Calculated properties

formula & symmetry & theory & energy of formation [eV per atom] \\
\hline
Ge$_2$Au$_2$Te$_5$ & No. 164 & r2SCAN+rVV10 & -0.02 \\
NbTa$_3$C$_4$ & No. 65 & DFT-r2SCAN & -0.72 \\